{"compound": "gaseous YCl3(NCMe)", "system": "NCMe: acetonitrile", "method": "PBE0-D3(BJ)", "d_Y-Cl (central atom-ligand bond) [Å]": 2.455, "d_Y-N (central atom-ligand bond) [Å]": 2.401, "IAO atomic charge at the Y centre [e]": 1.20, "Bader charge of the central Y atom [e]": 2.15}
{"compound": "gaseous YCl2", "system": "name: yttrium dichloride", "method": "ωB97X-D3(BJ)", "central atom–ligand distance d(Y–Cl) [Å]": 2.420, "chlorine–yttrium–chlorine angle [°]": 128}